## Sn₂Au₂Ba (P4/nmm), r2SCAN structure
r2SCAN + spin-orbit coupling + Boltzmann transport with a constant mean free path results
remark: the same calculation in r2SCAN missed its lab check; so anisotropic that a polycrystal's value can lie far from the mean
apparent carrier density from the size of the mean Hall coefficient at 295 K: 2.49 ×10²² cm⁻³
Hall mobility at 295 K per nm of mean free path: 1.50 cm²/(V s)

## gas-phase reaction Zr(tBu)(NMe2)3 → ZrH(NMe2)3 + Me2C=CH2
transition-state theory on ωB97M-V//PBE0-D3(BJ) results
remark: not checked against measurements
log10 of the high-pressure rate constant in s⁻¹ (200 °C): -1.3
log10 of the high-pressure rate constant in s⁻¹ (300 °C): 1.3
log10 of the high-pressure rate constant in s⁻¹ (400 °C): 3.1

## 4-layer stack of InSe in AbbA BccB CbbC BccB stacking, sites lettered from the bottom, anions in capitals
r2SCAN+rVV10 results
remark: not checked against measurements
mean electrostatic potential at layer 2's atoms minus layer 1's (from the bottom): 11.6 mV
electron transfer upward from layer 1 to layer 2: 0.23 ×10¹² cm⁻²
mean electrostatic potential at layer 3's atoms minus layer 2's (from the bottom): -0.2 mV
electron transfer upward from layer 2 to layer 3: -0.01 ×10¹² cm⁻²
mean electrostatic potential at layer 4's atoms minus layer 3's (from the bottom): -13.5 mV
electron transfer upward from layer 3 to layer 4: 0.10 ×10¹² cm⁻²

## osmium (Os) (P6₃/mmc), free-standing 0.44 nm diameter [2-1-10] nanowire, 3 atoms per repeat
r²SCAN results
remark: magnetic here, unlike the bulk, perhaps spuriously
mean change in bond length on relaxing from the ideal cut: -5.7 %
largest distance between nuclei across the wire: 2.4 Å

## a vacancy of S beside a vacancy of S across the layer in free-standing monolayer 2H-WS2
r2SCAN+rVV10 results
remark: not checked against measurements
formation energy when neutral (from α-S): 5.97 eV
formation energy when neutral (W-rich): 3.42 eV
formation energy when neutral (S-rich): 5.97 eV

## antipolar Pbca phase of HfO₂ with 6.25% cation-site La and 3.12% anion-site F substitution, stress-free, one quasi-random Hf30La2O62F2 cell
r2SCAN+rVV10 results
effective coordination number of F: 2.6
mean bond length of F: 2.212 Å

## B/P co-doped amorphous silica (3 B and 2 P per 14 Si, Si₂₈B₆P₄O₇₅ supercell), reaction B-O + NH3 → B-NH2 + H-O of one molecule with one B-O bond, at one 1.35 Å bond picked as typical, with the attacked B bonded to 3 O, and the leaving O to 1 B and 1 Si at an angle of 149° to the bond
r2SCAN on r2SCAN+rVV10 geometries results
remark: the same calculation in r2SCAN+rVV10 missed its lab check on reaction energies; the glass is a bond-switching model
reaction energy (from the free gas and the empty glass, negative if favourable): 0.39 eV

## gas-phase ion-pair formation e⁻ + InMe(NMe3) → In(NMe3)⁺ + CH3⁻ + e⁻
B2GP-PLYP-D3(BJ)//ωB97X-D3(BJ) results
remark: not checked against measurements
thermochemical threshold energy at 0 K: 6.94 eV